DFT results

## In5GaSb6 (space group P3m1, trigonal), pressurized to 4 GPa
r²SCAN results
ΔV/V: -7.295 %

## In2GaSe2S (space group P3m1), at 0.5 GPa
HSE06+D3 results
ΔV/V: -2.311 %

## C18H10Cl2N2O4 (space group P21/c, monoclinic), pressurized to 1.5 GPa
r²SCAN+D3(BJ) results
ΔV/V: -7.384 %

## C3H6N2S (space group P21/c, monoclinic), pressurized to 0.5 GPa
r²SCAN+D3(BJ) results
ΔV/V: -3.374 %

## Hg2SnS2Te (space group I4/mmm, tetragonal), pressurized to 3 GPa
r²SCAN results
ΔV/V: -5.015 %

## Au5Zn3 (space group P4/mmm, tetragonal), pressurized to 10 GPa
r²SCAN results
ΔV/V: -6.001 %

## Ba3Ga2O6 (space group I4/mmm, tetragonal), pressurized to 20 GPa
r²SCAN results
ΔV/V: -12.44 %

## Mg2Hg3ZnS6 (space group P3m1, trigonal), pressurized to 2 GPa
HSE results
ΔV/V: -3.046 %

## ordered BaIn2.5Al1.5 (space group P-4m2, tetragonal), pressurized to 1 GPa
r²SCAN results
ΔV/V: -2.091 %

## ordered PbMgS0.5Se1.5 (space group P4mm, tetragonal), pressurized to 6 GPa
HSE results
ΔV/V: -9.051 %

## ordered Ga0.875Al0.125Te0.125Se0.875 (space group P3m1, trigonal), pressurized to 1 GPa
HSE06+D3 results
ΔV/V: -4.094 %

## Hf2V3Co (space group R-3m, rhombohedral), pressurized to 10 GPa
r²SCAN results
ΔV/V: -5.041 %

## gray As (space group R-3m, rhombohedral), pressurized to 2 GPa
r²SCAN+D3(BJ) results
ΔV/V: -4.923 %

## Ga6NP4As (space group P3m1, trigonal), pressurized to 10 GPa
r²SCAN results
ΔV/V: -8.670 %

## La4BiS7 (space group P-4m2), at 1 GPa
r²SCAN results
ΔV/V: -1.367 %

## Nb3Si2 (space group P4/mbm, tetragonal), pressurized to 10 GPa
r²SCAN results
ΔV/V: -4.394 %